Within r2SCAN, In₅CrCa [P4/mmm, no. 123] is found to have a quadrupole coupling size (Cr) of 2.42 MHz and a highest NQR line (Cr) of 1.21 MHz.
GaCd₂AgS₄ [I4̄2m, no. 121] was studied in r2SCAN, where its quadrupole coupling size (Ga) equals 0.331 MHz, its highest NQR line (Ga) equals 0.165 MHz, its field gradient Vzz (S) equals 6.08 ×10²¹ V/m², its field gradient's asymmetry (S) equals 0.63, its quadrupole coupling size (S) equals 10.2 MHz and its highest NQR line (S) equals 5.42 MHz.